Formula, System, Theory, Remark, Energy (enthalpy) relative to Ab Bc stacking [meV per unit cell], Interlayer gap Δz between the interfacial atomic planes [Å]
parallel bilayer of BN midway between Ab Bc and Ab Ca stacking, "under 2 GPa of vertical compressive stress, atomic planes lettered upward, capitals mark anions", optB86b-vdW, not checked against measurements; sensitive to the choice of valence shells, 6.92, 3.154